Computed values

Task: estimate the DFT-PBEsol result for the (100) facet of FeCoPd2 (space group I4/mmm, No. 139) (thickness t = 3.7 Å).
Answer: surface energy γ 2.11 J m⁻²

Task: estimate the DFT-HSE06 result for a Sn substitutional on In (6-fold site) in CsIn3 (space group F222, No. 22) (1/18 substitution).
Answer: computed highest occupied to lowest unoccupied eigenvalue gap 0.000 eV

Q: What does DFT-PBEsol give for a Pt substitutional on Pd in PdAuIn2 (space group P4/mmm, No. 123) (1/8 substitution)?
A: The DOS within ~0.4 eV of E_F is 0.272 states/eV per atom.

Q: What does HISS give for the (100) surface of BaIn3Bi (space group I4mm) (4.9 Å film) (remark: doubtful: it includes the strain energy of another functional's geometry)?
A: The surface energy γ is 0.41 J m⁻².

Task: estimate the DFT-PBEsol result for a Si substitutional on Ge in Hf3Ge (space group P1, No. 1) (1/8 substitution).
Answer: substitution energy -0.14 eV

Q: What does r²SCAN+SOC give for the (100) facet of Rh4Pt (space group I4/m, No. 87) (thickness t = 9.0 Å)?
A: The WF is 4.82 eV.

Task: estimate the DFT (LDA) result for the (110) facet of CaY2Au2CuIn3 (space group Amm2, No. 38) (thickness t = 3.6 Å).
Answer: WF 2.93 eV

Task: estimate the DFT-HSE06 result for the (110) facet of Ir4Co5 (space group I4/mmm, No. 139) (thickness t = 11.0 Å) (remark: doubtful: the run may have ended in a false, metastable or unconverged electronic or spin state).
Answer: WF 4.42 eV